DFT results

CePt3B (space group No. 99)
functional: r2SCAN meta-GGA
average partial charge on cerium by Bader partitioning: 1.70 e
average partial charge on platinum by Bader partitioning: -0.67 e
average partial charge on boron by Bader partitioning: 0.31 e

Ag6Ga5Al (space group C2/m)
functional: r2SCAN meta-GGA
average partial charge on silver by Bader partitioning: -0.24 e
average partial charge on gallium by Bader partitioning: 0.09 e
average partial charge on aluminum by Bader partitioning: 0.96 e

ScMg3Ir8 (space group No. 156)
functional: r2SCAN meta-GGA
average partial charge on scandium by Bader partitioning: 1.71 e
average partial charge on magnesium by Bader partitioning: 1.65 e
average partial charge on iridium by Bader partitioning: -0.83 e

Cs2PuSe3 (space group No. 15)
functional: r2SCAN+rVV10
average partial charge on cesium by Bader partitioning: 0.80 e
average partial charge on plutonium by Bader partitioning: 1.75 e
average partial charge on selenium by Bader partitioning: -1.12 e

CaYIr6B4 (space group No. 47)
functional: r2SCAN meta-GGA
average partial charge on calcium by Bader partitioning: 1.39 e
average partial charge on yttrium by Bader partitioning: 1.70 e
average partial charge on iridium by Bader partitioning: -0.57 e
average partial charge on boron by Bader partitioning: 0.08 e

Cs3WCl8 (space group No. 36)
functional: r2SCAN+U+rVV10
average partial charge on cesium by Bader partitioning: 0.87 e
average partial charge on tungsten by Bader partitioning: 2.38 e
average partial charge on chlorine by Bader partitioning: -0.62 e

Zr6MoIr5 (space group No. 65)
functional: r2SCAN meta-GGA
average partial charge on zirconium by Bader partitioning: 1.64 e
average partial charge on molybdenum by Bader partitioning: -0.75 e
average partial charge on iridium by Bader partitioning: -1.82 e

Li2TlAlTe4 (space group No. 82)
functional: r2SCAN+rVV10
average partial charge on lithium by Bader partitioning: 0.87 e
average partial charge on thallium by Bader partitioning: 0.48 e
average partial charge on aluminum by Bader partitioning: 2.02 e
average partial charge on tellurium by Bader partitioning: -1.06 e